Simulation summary

Formula  Symmetry  Case  Method  Remark  Result
Ru  P63/mmc  free-standing 0.47 nm thick (10-10) film, 4 atomic layers, both faces Ru-terminated and cut 0.78 Å above the next layer  r2SCAN  this method missed its lab check on elements' work functions  electron work function 4.91 eV
Br* adlayer on a tetragonal MoSi2(110) slab (Mo/Si termination)  -  1.25 nm² of surface per periodic cell  rev-vdW-DF2  -  φ (coverage 0.8 nm⁻²) 4.87 eV; average net Bader charge on each adsorbate at 0.8 nm^-2 -0.51 e; φ (coverage 3.2 nm⁻²) 5.68 eV; average net Bader charge on each adsorbate at 3.2 nm^-2 -0.44 e; φ (coverage 5.6 nm⁻²) 6.12 eV; average net Bader charge on each adsorbate at 5.6 nm^-2 -0.41 e